First-principles data

According to r²SCAN with semicore states, a Zn atom (bonded to 4 O at 1.94 to 2.08 Å) in amorphous InGaZnO₄ with a low mass density of 5.24 g cm⁻³ (defect-free, quenched sample 8) (remark: such values missed their lab check; a learned potential made the glass) has a quadrupole coupling C_Q of ⁶⁷Zn of 22.0 MHz.